DFT results

Q: What does r2SCAN+rVV10 give for a surface O atom (bonded to N of the adsorbate; 1.4 Å above the adsorbate-free surface's top heavy atom) beside reacted NF3 (split into NO (with O from the slab, on O) and 3 × F (on Zn)) on hydroxylated wurtzite ZnO(0001), with 5.6 bridging OH per nm² (coverage 0.92 per nm²) (remark: the slab has an unscreened polarization field; other products may be lower)?
A: The surface–adsorbate O–N bond length is 1.17 Å.